With PBEsol on HSE06 bands+SOC, we obtain for ordered In0.5Al0.5P (No. 115) a μh,ab (300 K) of 185.4 cm²/(V s), an out-of-plane (c-axis) hole mobility at 300 K of 178.8 cm²/(V s), a hole mobility along the stress direction at 300 K of 185.4 cm²/(V s) and a mean transverse hole mobility μh (⊥ loading axis, T = 300 K) of 182.1 cm²/(V s).
With PBEsol on HSE06 bands+SOC, we obtain for wurtzite silicon carbide a μh,ab (300 K) of 141.1 cm²/(V s), an out-of-plane (c-axis) hole mobility at 300 K of 119.2 cm²/(V s), a μp (∥ strained plane, avg., 300 K) of 130.2 cm²/(V s) and a hole mobility μ⊥ at 300 K (perpendicular to the strain plane) of 141.1 cm²/(V s). When SiC (4H, P63mc) is measured, the hole mobility is 120 cm²/(V s) (in the basal plane, 298 K), the hole mobility is 115 cm²/(V s) (along c, 298 K, light doping, 1e14 cm-3) and the hole mobility is 115 cm²/(V s) (298 K, undoped).
Calculations on ordered Ga0.25Al0.75N (No. 121) with PBEsol on HSE06 bands+SOC yield a μh,ab (300 K) of 31.37 cm²/(V s), an out-of-plane (c-axis) hole mobility at 300 K of 29.55 cm²/(V s), a μp (∥ strained plane, avg., 300 K) of 30.46 cm²/(V s) and a hole mobility μ⊥ at 300 K (perpendicular to the strain plane) of 31.37 cm²/(V s).
With PBEsol on HSE06 bands+SOC, we obtain for AlBN2 (No. 115) a μh,ab (300 K) of 105.0 cm²/(V s), an out-of-plane (c-axis) hole mobility at 300 K of 64.61 cm²/(V s), a μp (∥ strained plane, avg., 300 K) of 84.80 cm²/(V s) and a hole mobility μ⊥ at 300 K (perpendicular to the strain plane) of 105.0 cm²/(V s).
Calculations on ScAl2N3 (P3m1) with PBEsol on HSE06 bands+SOC yield a μh,ab (300 K) of 10.37 cm²/(V s), an out-of-plane (c-axis) hole mobility at 300 K of 21.46 cm²/(V s), a hole mobility along the stress direction at 300 K of 21.46 cm²/(V s) and a mean transverse hole mobility μh (⊥ loading axis, T = 300 K) of 10.37 cm²/(V s).
Calculations on AlBPSb (No. 156) with PBEsol on HSE06 bands+SOC yield a μh,ab (300 K) of 1509 cm²/(V s), an out-of-plane (c-axis) hole mobility at 300 K of 441.8 cm²/(V s), a hole mobility along the stress direction at 300 K of 441.8 cm²/(V s) and a mean transverse hole mobility μh (⊥ loading axis, T = 300 K) of 1509 cm²/(V s).
Calculations on B2NP (No. 115) with PBEsol on HSE06 bands+SOC yield a μh,ab (300 K) of 263.2 cm²/(V s), an out-of-plane (c-axis) hole mobility at 300 K of 190.0 cm²/(V s), a μp (∥ strained plane, avg., 300 K) of 263.2 cm²/(V s) and a hole mobility μ⊥ at 300 K (perpendicular to the strain plane) of 190.0 cm²/(V s).
With PBEsol on HSE06 bands+SOC, we obtain for magnesium germanium nitride (No. 166) a μh,ab (300 K) of 98.14 cm²/(V s), an out-of-plane (c-axis) hole mobility at 300 K of 18.48 cm²/(V s), a hole mobility along the stress direction at 300 K of 18.48 cm²/(V s) and a mean transverse hole mobility μh (⊥ loading axis, T = 300 K) of 98.14 cm²/(V s).
Calculations on ordered Ga0.5Al0.5N (No. 166) with PBEsol on HSE06 bands+SOC yield a μh,ab (300 K) of 40.35 cm²/(V s), an out-of-plane (c-axis) hole mobility at 300 K of 46.74 cm²/(V s), a hole mobility along the stress direction at 300 K of 46.74 cm²/(V s) and a mean transverse hole mobility μh (⊥ loading axis, T = 300 K) of 40.35 cm²/(V s). As measured, Ga0.5Al0.5N (alloy, wurtzite, P63mc) has a hole mobility of 2.7 cm²/(V s) (film, 2.2e+17 carriers per cm³, p-type, Mg-doped, on AlN/sapphire template).